Computed values

1. TlPbI2Br (Pmmm): r2SCAN hole mass (harmonic mean over directions) 0.380 m_e
2. C32H22CuN8O4S4 (P1), P = 2 GPa: HSE06+D3(BJ) (remark: doubtful: the cell isn't fully relaxed) hole mass (harmonic mean over directions) 3.961 m_e, largest spin moment on one atom 0.460 μB
3. Pb2HgZn2Te5 (R3m): AK13 hole mass (harmonic mean over directions) 0.685 m_e
4. WMoZrO8 (Cm), -0.75% uniaxial strain parallel to [010]: GLLB-SC (remark: doubtful) hole mass (harmonic mean over directions) 2.416 m_e
5. GeO2 (C2/m): HSE06 (remark: doubtful) hole mass (harmonic mean over directions) 3.473 m_e
6. ordered Cd0.75Zn0.25Se (P-43m): PBEsol hole mass (harmonic mean over directions) 0.158 m_e
7. Sn2Pb3SeTe4 (Cm): r2SCAN hole mass (harmonic mean over directions) 0.110 m_e
8. Cd3Be2Se4Te (Imm2): PBEsol (remark: doubtful) hole mass (harmonic mean over directions) 0.238 m_e
9. Mg2YPO6 (R3): r2SCAN (remark: doubtful) hole mass (harmonic mean over directions) 5.899 m_e
10. AgCs5O2Te (P4/mmm): r2SCAN (remark: doubtful) hole mass (harmonic mean over directions) 1.755 m_e
11. SnLiNO (Pmmn): LDA (remark: doubtful) hole mass (harmonic mean over directions) 0.808 m_e
12. Ga2STe2 (Imm2), +0.75% equibiaxial strain in (100): optB88-vdW hole mass (harmonic mean over directions) 0.435 m_e
13. CaBaAsH (P6_3mc): HLE17 (remark: doubtful) hole mass (harmonic mean over directions) 1.861 m_e
14. MoW2Se4Te2 (P3m1), +0.75% equibiaxial strain in (0001): r2SCAN+D3(BJ) (remark: doubtful) hole mass (harmonic mean over directions) 1.137 m_e
15. ZnMg2BN3 (P6_3/mmc), -0.75% equibiaxial strain in (0001): GLLB-SC hole mass (harmonic mean over directions) 0.475 m_e
16. monoclinic ZrO2 (P2_1/c), [010]–[100] shear strain: +4.5%: r2SCAN (remark: doubtful) hole mass (harmonic mean over directions) 2.698 m_e